* a-Al$_2$O$_3$ slab with 7.2 surface OH per nm², bis(tert-butylimido)bis(dimethylamido)molybdenum adsorbed on a full inhibitor layer of bis(dimethylamino)dimethylsilane (bound by SiMe2(NMe2)2 + H* → SiC4H12N* + C2H7N; 1.8 per nm²), simulation cell cross-section 1.11 nm²: transition-state theory on r2SCAN+rVV10 (remark: not checked against measurements; crowded by its periodic images; one patch of a glass that a learned potential made; the slab has a lower form; with estimated vibrations) decadic logarithm of the molecular desorption rate constant in s⁻¹ at 150 °C 12.8
* clean copper (111) surface, bis(cyclopentadienyl)ruthenium adsorbed on a full inhibitor layer of acetic acid (bound by AcOH → C2H3O2* + ½ H2; 6.7 per nm²), simulation cell cross-section 1.48 nm²: transition-state theory on optB88-vdW//r2SCAN+rVV10 (remark: not checked against measurements; with estimated vibrations) decadic logarithm of the molecular desorption rate constant in s⁻¹ at 150 °C 11.1, decadic logarithm of the molecular desorption rate constant in s⁻¹ at 250 °C 12.1, decadic logarithm of the molecular desorption rate constant in s⁻¹ at 350 °C 12.8